Simulation summary

freestanding Hf0.5Zr0.5O2 membrane with (111) faces and 2 cation layers, derived from the polar oIII polymorph (Pca2_1), polar axis c, Hf and Zr in alternate planes, with 4 × (O replaced by 2 F) on each face per 45 Å² cell / one-shot HSE06 on r2SCAN+rVV10 orbitals and geometries (remark: not checked against measurements; it may have no barrier to the lower form; only metastable; the k-mesh can miss a band edge) / ionization energy (IE) of the surface toward which the polarization points: 10.24 eV / VBM depth below the vacuum level of the negative polar face: 10.67 eV / electron affinity of the positive polar surface: 4.46 eV / electron affinity of the negative polar surface: 4.89 eV / theoretical electronic band gap (counting any surface states): 5.8 eV
quartz (silica) (P3_221), B-for-Si substitution neighboring a Ge-for-Si substitution, charge +1, spin 1, about C1 symmetry, nucleus: O with 2 Si at 1.59 to 1.63 Å, 2.6 Å from the atom with the most spin / hybrid DFT (HSE06) (remark: HSE06, which gave the structure, may spread the hole too far) / Np↑ − Np↓ in the atom's PAW sphere: 0.045 electrons
beta-Si3N4 (P63/m), interstitial N, net spin 0 μB at charge -1 and 1 μB at charge -2, in a metastable form at charge -1 / hybrid DFT (HSE06) (remark: one charge is never the lowest (negative U); from an extrapolated curve; such values missed their lab check) / reorganisation energy λ for q = -2, starting at the q = -1 equilibrium geometry: 3.42 eV / Huang–Rhys factor in charge state -2, starting from the geometry of charge state -1: 46
wurtzite Al0.75Sc0.25N carrying Si on the cation sublattice at 2.08% site occupancy and C on the anion sublattice at 2.08% site occupancy, stress-free, one quasi-random Al35Sc12SiCN47 cell, single domain / DFT-PBEsol (remark: not checked against measurements) / e33: 2.44 C m⁻² / e31: -0.76 C m⁻² / e15: -0.27 C m⁻² / effective thin-film piezoelectric coefficient e31,f: -2.17 C m⁻²
polar orthorhombic (Pca21) ZrO2 with In on 6.25% of the cation sites and Nb on 6.25% of the cation sites, stress-free, one quasi-random Zr28In2Nb2O64 cell, uniform polarization reversal with the polar and spacer layers swapping roles / DFT-PBEsol (remark: not checked against measurements; another path to the same state is lower) / switching barrier Eb: 87.9 meV per formula unit
oxygen vacancy in a stack of (010)-oriented monoclinic ZrO2 between two TiN(001) electrodes, 4.3 Å from the electrode's outer plane at interface 2, in the monoclinic ZrO2, at a site bonded to 3 Zr, 9.2×10¹³ per cm² / LAK (remark: one site in one model; includes a wider rearrangement of the stack; only its sign was checked against measurements) / ΔΦe, positive for increasing effective work function: 0.09 eV
3C-SiC (F-43m), Ni on Si's site, charge -1, 3 unpaired electrons, no free-carrier scattering, 1e20 defects/cm³ / PBEsol (partly with r2SCAN force constants) + T-matrix and Boltzmann transport (remark: the same calculation in r2SCAN missed its lab check on dopants that give free carriers; the defect's scattering is probably a little low; leaves out scattering by the defect's spin or reorientation; from a small supercell, whose images affect the defect strongly) / mean phonon-defect scattering rate τ⁻¹ at a frequency of 2 THz: 0.18 ns⁻¹ / mean phonon-defect scattering rate τ⁻¹ at a frequency of 3 THz: 1.4 ns⁻¹ / mean phonon-defect scattering rate τ⁻¹ at a frequency of 4 THz: 9.4 ns⁻¹ / mean phonon-defect scattering rate τ⁻¹ at a frequency of 6 THz: 260 ns⁻¹ / mean phonon-defect scattering rate τ⁻¹ at a frequency of 8 THz: 90 ns⁻¹ / mean phonon-defect scattering rate τ⁻¹ at a frequency of 12 THz: 98 ns⁻¹
CH3N(CH3)CH2CH(O)N(CH3)CH3 adsorbed on Co(0001) / r2SCAN+rVV10//rev-vdW-DF2 (remark: the same calculation in rev-vdW-DF2 missed its lab check) / formation energy ΔEf with respect to gaseous CH4, NH3, H2O and H2: 4.92 eV
gas-phase reaction AlH2Br → AlBr + H2 / ωB97M-V//PBE0-D3(BJ) (remark: not checked against measurements) / reaction enthalpy at 298 K: 59.3 kJ mol⁻¹
(111)-oriented CoSi2 with a bare surface ending in the atomic planes Si, Co, Si, Cl atom (in Cl3Hf; bonded to Hf, and to Si of the surface; one of 2 alike) of reacted HfCl4 (split into Cl3Hf (on Co and Si) and Cl (on Co and Si)), coverage 0.91 per nm² / PBEsol ΔSCF on r2SCAN+rVV10 geometries (remark: not checked against measurements; other products may be lower) / Cl 2p3/2 binding energy shift relative to Cl bonded to Hf in gas-phase HfCl4 (work function of the adsorbate-free surface added): -2.09 eV
wz-AlN with Hf and compensating vacancies on 12.5% and 4.17% of the cation lattice sites, respectively, stress-free, one quasi-random Al40Hf6N48 cell, single domain / DFT (r2SCAN) (remark: not checked against measurements) / C11: 339 GPa / C12: 138 GPa / C13: 112 GPa / C33: 264 GPa / C44: 108 GPa
As-for-B substitution in a suspended h-BN monolayer / hybrid DFT (HSE06) / thermodynamically stable charge state with the Fermi level at mid-gap: 0.00 e / only stable defect charge: 0.00 e
tungsten disilicide (I4/mmm), cleavage along the (100) plane, C11b structure, cut between atomic planes 1.61 Å apart, with W and Si outermost on both sides / PBEsol on rescaled r2SCAN geometries (remark: not checked against measurements) / relaxed work of separation W_sep in the 1×1 surface cell (both surfaces combined): 6.17 J/m2 / rigid decohesion energy (sum over both surfaces, no relaxation): 6.27 J/m2 / critical stress σc for rigid cleavage, estimated at the r²SCAN peak-stress opening: 44.5 GPa
gas-phase reaction NHI2 → NI2 + H / ωB97M-V//PBE0-D3(BJ) (remark: not checked against measurements) / bond-breaking enthalpy at 298 K: 364.7 kJ mol⁻¹ / free energy change ΔG for the reaction at 298 K, 1 bar: 332 kJ mol⁻¹ / free energy change ΔG for the reaction at 500 K, 1 bar: 308 kJ mol⁻¹ / free energy change ΔG for the reaction at 700 K, 1 bar: 284 kJ mol⁻¹
the gas-phase dissociation MoOI2 → MoOI + I / CCSD(T)//ωB97X-D3(BJ) (remark: not checked against measurements; some of this molecule's thresholds have a large triples correction) / ΔE_diss(0 K): 3.09 eV
wurtzite aluminum nitride (P6_3mc), Hg-for-Al substitution, net spin 2 μB at charge +1 and 1 μB at charge 0 / DFT (r2SCAN) (remark: such energies were too low in their lab check) / vertical emission energy for radiative capture of an electron by the defect in charge state +1: 4.25 eV / vertical photoionization energy for hole emission from charge state +1: 0.65 eV
Al in place of Hf at the 180° domain wall on (110) in polar orthorhombic (Pca21) Hf0.5Zr0.5O2, with the tetragonal pattern reversed and the polar layers in register, cations ordered in planes that alternate along c, charge -1, defect at (0, 0, 0) of the non-polar parent's cell, one defect per 74 Å² of wall, wall moving with oxygen crossing the cation plane / r2SCAN on r2SCAN+rVV10 geometries (remark: not checked against measurements; depends on the cell's width) / energy barrier for moving the defect-free domain wall over the same wall area: 0.262 eV
bilayer of H-WSTe (S-W-Te from the bottom) on WSe2 sliding from AbA BaB to AbA CbC stacking, sites lettered from the bottom, anions in capitals, strained to a common lattice / DFT (LDA) (remark: not checked against measurements; the LDA lacks long-range dispersion) / Eb per unit area between layers stacked AbA BaB: 13.17 meV/Å²
Si46N32C26H28 model of a-SiCN:H at 21 at% H, reaction Si-H + H2O → Si-OH + H2 of one molecule with one Si-H bond, at one 1.49 Å bond picked for a low transition state and for a low product, with the attacked Si bonded to 1 H and 3 N, and the leaving H to 1 Si / PBE0-D3(BJ) on r2SCAN+rVV10 geometries (remark: the same calculation in r2SCAN+rVV10 missed its lab check on reaction energies; the glass is a bond-switching model; this glass's gap and easiest reactions may be those of defects) / reaction energy (relative to the gas-phase molecule and pristine glass, by-product in the gas phase, negative if exothermic): -1.21 eV
amorphous In-Ga-Zn oxide (In:Ga:Zn = 1:1:4), 84 O atoms, defect-free, quenched sample 4 / DFT (r2SCAN) (remark: not checked against measurements; a learned potential made the glass) / mean initial-state ΔEB(O 1s) of the 7 atoms bonded to 1 In, 1 Ga and 1 Zn (vs. mean of all O): -0.21 eV / mean initial-state ΔEB(O 1s) of the 7 atoms bonded to 1 In, 1 Ga and 2 Zn (vs. mean of all O): 0.26 eV / initial-state contribution to the oxygen 1s binding-energy shift, averaged over the 16 sites bonded to 1 indium and 3 zinc atoms and referenced to the average of all oxygen sites: -0.06 eV / O 1s XPS binding energy shift from the all-O average (initial-state approximation, mean of the 12 sites coordinated to 4 Zn): -0.13 eV
t-Hf0.5Zr0.5O2 (P42/nmc), clamped to the polar phase's (011) plane at +1% biaxial strain, in its own lowest orientation, one quasi-random Hf16Zr16O64 cell / r2SCAN+rVV10 (remark: not checked against measurements) / mean high-frequency relative permittivity: 4.89
Ag (Fm-3m), free-standing 0.57 nm diameter [100] nanowire, 6 atoms per repeat / DFT (r2SCAN) (remark: this method missed its lab check on elements' work functions; may not be converged in k-points) / work function: 3.99 eV
Mo in place of one N atom 2.1 Å below the TiN(100) surface / BEEF-vdW on rescaled rev-vdW-DF2 geometries (remark: the same calculation in rev-vdW-DF2 missed its lab check on pure metals; metastable, as a structure with a displaced host atom lies over 1 eV lower) / substitution energy (Mo taken from solid Mo, N returned to gaseous NH3 minus 3/2 H2): 9.83 eV / energy of the impurity at this site relative to the same kind of site 4.3 Å deep (negative means more stable here): 0.32 eV
dissociation of adsorbed MoONCl3 into adsorbed MoONCl2 and Cl on Mo/N-terminated β-Mo2N(001) / RPBE//rev-vdW-DF2 (remark: this method puts whole depositions too far uphill) / reaction energy relative to isolated adsorbed species, without coadsorbate interactions: -1.74 eV